r²SCAN run on rhombohedral ordered Ga0.5Al0.5P0.5Sb0.5 (No. 160) (remark: doubtful) finished: density of states within about 0.4 eV of the Fermi level = 0.031 states/eV per atom
PBE run on tetragonal ZrSnTe (No. 129) finished: theoretical band gap = 0.00 eV